DFT results

r²SCAN+U, with HSE06's ε∞ predicts that Ca4CrIrV2O12 (P-1) has a highest phonon frequency at Γ with the non-analytical term correction of 768 cm-1 and a largest principal refractive index of 2.89.

r²SCAN+rVV10 predicts that KMg2Bi2 (I4/mmm) has a density of 5.29 g/cc, a decomposition energy ΔEd (compound minus competing phases) of 44 meV per atom, an E_coh of 2.37 eV per atom and a DOS at EF of 0.57 per eV per atom.

DFT-r2SCAN gives Pt2IrTeSe5 (Pm) (temperature: 300) a maximum directional lattice thermal conductivity at 300 K from the Boltzmann transport equation with r2SCAN of 34.76 W/mK, an isotropic average of the lattice thermal conductivity tensor at 300 K without isotopic disorder (phonon Boltzmann equation, r2SCAN meta-GGA) of 18.58 W/mK, a relative weight of four-phonon processes in the scattering of heat-conducting phonons at 300 K (r2SCAN Boltzmann transport) of 5.1 %, a MFP below which phonons contribute 50% of κ_lat at 300 K (r²SCAN, BTE) of 109.6 nm, a κL along a at 300 K (BTE, r2SCAN) of 15.94 W/mK and a r2SCAN lattice thermal conductivity κL in the b direction at 300 K from the phonon Boltzmann equation of 34.76 W/mK.

DFT-r2SCAN gives Na4SrPd (Cmcm) a total magnetic moment per atom of 0.00 μ_B/atom.

DFT-r2SCAN gives Ba4Al8O15 (P6322) a formation enthalpy of -3.22 eV per atom.

r²SCAN+rVV10 gives DyNiAl2 (Cmcm) a maximum plasma frequency of 4.76 eV and an ωp,max/ωp,mid of 1.3.

an independent-particle absorption spectrum (r²SCAN, shifted to HSE06's gap) gives YTa2O5N (Pc) (gap: HSE06, wavelength: 589, thickness: 500) a calculated absorption onset offset E_onset − Eg of 0.10 eV, a 589 nm refractive index of 2.31 and a birefringence at 589 nm of 0.019.

DFT-r2SCAN gives MoFe2Si5 (P-4n2) a total magnetic moment per atom of 0.00 μ_B/atom.

phonons alone in r²SCAN, at 300 K predicts that NiAlSi (F-43m) (spin-orbit: if heavy) has a phonon-limited electrical resistivity at 300 K of 6.75 μΩ·cm and an electron MFP at 300 K (r²SCAN, incl. SOC correction if any) of 14.2 nm.

DFT-r2SCAN gives AcPb3 (Pm-3m) a formation enthalpy of -0.52 eV per atom.

Boltzmann equation in PET-MAD, on a structure that the potential relaxed and DFT didn't predicts that ScNbIr2Bi2 (P-4m2) (temperature: 300, grain: 50) has an off-diagonal share of the lattice thermal conductivity at 300 K in an MLIP-based BTE calculation of 0.67 %, a MLIP-BTE ratio of four-phonon to total scattering for heat-conducting modes at T = 300 K of 7.1 %, a phonon MFP at 50% of cumulative κL at 300 K from the Boltzmann transport equation with an MLIP of 52.2 nm, a κph(300 K) along a from Boltzmann transport with a machine-learned force field of 6.50 W/mK, a MLIP-based phonon thermal conductivity in the b direction at 300 K from Boltzmann transport theory of 6.50 W/mK and a phonon thermal conductivity along the c axis at 300 K from the BTE with an ML potential of 6.27 W/mK.

r²SCAN+rVV10 with independent particles and HSE06's gap, at long wavelengths predicts that Ge5As4P25 (C2) has a zero-frequency birefringence at the independent-particle level of 0.460 and a static refractive index in the independent-particle approximation of 3.33.